| crystal | space group | functional | remark | energy of mixing from GaN and ScN in the P63mc structure [meV/atom] |
|---|---|---|---|---|
| ScGa3N4 | Cm, no. 8 | PBEsol | doubtful: the cell and its end members may not have kept one structure | 106.5 |